{"compound": "rhombohedral tin silicide (SnSi7)", "space_group": "R3", "method": "DFT (PBEsol)", "volume per atom [Å^3/atom]": 19.3}
{"compound": "Ga3B2As5", "space_group": "I-4m2", "method": "PET-MAD-S 1.6 (machine-learned potential)", "ΔEf [eV per atom]": -0.16}
{"compound": "tetragonal BaSr3Sb2O", "space_group": "I4mm", "method": "r2SCAN meta-GGA", "harmonic mean of the directional hole effective masses [m₀]": 0.298}
{"compound": "Cd2SnO4", "space_group": "Pbam", "system": "-1.2% biaxial strain in the (100) plane", "method": "HSE06 hybrid DFT", "wavenumber of the lowest-lying optical phonon at the Brillouin zone centre (negative if imaginary) [cm^-1]": 77.39}
{"compound": "cubic zinc copper arsenide (Zn2CuAs)", "space_group": "Fm-3m", "method": "r2SCAN meta-GGA", "ΔEf [eV per atom]": 0.26}
{"compound": "rhombohedral Ga4BP4Sb", "space_group": "R3m", "system": "P = 9 GPa", "method": "HSE12s", "D(E) averaged from about 0.2 eV below to about 0.2 eV above EF [states/eV per atom]": 0.090}
{"compound": "cubic titanium platinum silicide (TiPtSi)", "space_group": "F-43m", "method": "HSE06 hybrid DFT", "calculated bandgap energy [eV]": 1.70}
{"compound": "cubic CuRh3Al4 intermetallic", "space_group": "Im-3m", "method": "HSE06 hybrid DFT", "calculated bandgap energy [eV]": 0.00}